DFT results

Ba3Ga4 (Immm) by r2SCAN => universal anisotropy index (5G_V/GR + KV/KR − 6) 2.0
Ir2FeAl (Fm-3m) by r2SCAN => universal anisotropy index (5G_V/GR + KV/KR − 6) 0.98